Calculated properties

Pb₂ZrTiO₆ (R3m), point defect Ga_Ti; HSE06; displacement of the Ga atom from the lattice site (charge +3): 0.15 Å